Simulation summary

- Ba6Gd2Os3O18 (space group C2/m): r²SCAN (remark: the magnetic order is undecided) largest site-resolved magnetic moment 6.82 μ_B, magnetization 0.00 T, modulus of the electron spin polarization P(EF) 0.00 %
- cubic Gd₂Si₂O₇ (space group No. 227): r²SCAN largest site-resolved magnetic moment 6.76 μ_B, magnetization 0.00 T, lowest energy among non-FM spin configurations, referenced to FM -5 meV per magnetic atom
- tetragonal V₃Cu₂Pb₂AgO₁₂ (space group No. 88): r2SCAN+U (remark: the magnetic order is undecided) largest site-resolved magnetic moment 0.74 μ_B, magnetization 0.00 T, lowest energy among non-FM spin configurations, referenced to FM 0.0 meV per magnetic atom
- BaNiO2 (space group P4/nmm): r2SCAN+U largest site-resolved magnetic moment 1.62 μ_B, magnetization 0.00 T, lowest energy among non-FM spin configurations, referenced to FM -16.2 meV per magnetic atom
- hexagonal Ti₃AsSe₂ (space group No. 187): r2SCAN+rVV10 (remark: the magnetic order is undecided) largest site-resolved magnetic moment 0.16 μ_B, magnetization 0.06 T, modulus of the electron spin polarization P(EF) 58 %, lowest energy among non-FM spin configurations, referenced to FM 3 meV per magnetic atom
- PbVO3 (space group Pnma): r2SCAN+U largest site-resolved magnetic moment 0.73 μ_B, magnetization 0.14 T, lowest energy among non-FM spin configurations, referenced to FM 1 meV per magnetic atom
- LaTiCrB6 (space group Imm2): r²SCAN largest site-resolved magnetic moment 1.24 μ_B, magnetization 0.00 T, modulus of the electron spin polarization P(EF) 0.00 %, lowest energy among non-FM spin configurations, referenced to FM -17 meV per magnetic atom
- trigonal Ni₃Ba₄O₉ (space group No. 150): r2SCANh (remark: the magnetic order is undecided) largest site-resolved magnetic moment 1.69 μ_B, magnetization 0.10 T, lowest energy among non-FM spin configurations, referenced to FM 0.0 meV per magnetic atom